Computed values

With ωB97M-V//r2SCAN+rVV10 with a CCSD(T) cluster correction, we obtain for the etch step (*O)2Si(OH)2 + H2O(g) + H2O(g) → (*O)Si(OH)3 + *OH + H2O(g) (H2O breaking the Si-O back bond, with a second H2O as the proton's relay) on amorphous SiO2 with 4.1 OH per nm² (at a site where one Si atom starts bonded to O at 1.60, O at 1.63, O at 1.64, O at 1.64 Å, 1.45 nm² cell) (remark: r2SCAN+rVV10 missed its lab check on barriers; a higher saddle may lie on the way; one patch of a glass that a learned potential made; one site of one small amorphous model; the surface is metastable, as it has a lower form) an activation energy E_a, referenced to the adsorbed state of 1.31 eV and a transition-state energy relative to the separated reactants of 0.09 eV. Calculations on the reaction Al(C2H5)2* + CoCl2* → Al(C2H5)2Cl* + CoCl* on Al/Co-terminated CoAl(110) with harmonic transition-state theory on rev-vdW-DF2 (remark: this method missed its lab check on barriers; the program warned about an electronic state; the saddle has no imaginary mode on a rigid slab; close to its periodic image, so may depend on the cell's size; the saddle is only one stage's, and another may be higher; the barrier may be too low, as DFT didn't follow the whole path; DFT didn't follow the whole path) yield a 300 °C reverse rate constant per site at unit coverages, log10(k/s⁻¹) of 5.6. Calculations on an isolated pair of neutral Si and Hf atoms (lowest electronic state found) with scalar-relativistic r2SCAN yield a highest occupied orbital eigenvalue ε_H at 1.2 Å of -4.09 eV, a highest occupied orbital eigenvalue ε_H at 1.3 Å of -3.76 eV, a highest occupied orbital eigenvalue ε_H at 1.4 Å of -4.19 eV, a highest occupied orbital eigenvalue ε_H at 1.5 Å of -4.28 eV, a highest occupied orbital eigenvalue ε_H at 1.6 Å of -3.92 eV and a highest occupied orbital eigenvalue ε_H at 1.8 Å of -4.61 eV. Calculations on an isolated pair of neutral Br and Te atoms (lowest electronic state found, head-on collision, by centre-of-mass energy) with scalar-relativistic r2SCAN (remark: not checked against measurements) yield a classical turning point at 1000 eV of 0.681 Å and a classical turning point at 3000 eV of 0.4785 Å.